SnHfSrBaO$_{6}$ (P4/n) | PBE (remark: doubtful) | direction-averaged hole mass m$_{h}$ (harmonic mean): 1.879 m0
Mg3CdZn2O6 (Pm) | mBJ (remark: doubtful) | direction-averaged hole mass m$_{h}$ (harmonic mean): 1.343 m0
LuScSi2O7 (C2) | PBE | direction-averaged hole mass m$_{h}$ (harmonic mean): 3.086 m0
TaLi$_{2}$SbO$_{6}$ (R-3) | PBE | direction-averaged hole mass m$_{h}$ (harmonic mean): 2.211 m0
Ga$_{8}$TeSe$_{7}$ (P3m1), (0001)-plane biaxial strain: -0.8% | PBEsol+D3 | direction-averaged hole mass m$_{h}$ (harmonic mean): 0.264 m0
monoclinic WO3 (P21/c), -1% biaxial strain in the (001) plane | PBEsol (remark: doubtful) | direction-averaged hole mass m$_{h}$ (harmonic mean): 1.777 m0
CsKMgTe2 (P-4m2) | LDA | direction-averaged hole mass m$_{h}$ (harmonic mean): 1.086 m0
YSb$_{3}$Te$_{6}$ (Cm), lattice fixed to that of BiSb$_{3}$Te$_{6}$ | PBE+D3(BJ) (remark: doubtful: the gap is so narrow that the bands may be inverted) | direction-averaged hole mass m$_{h}$ (harmonic mean): 0.175 m0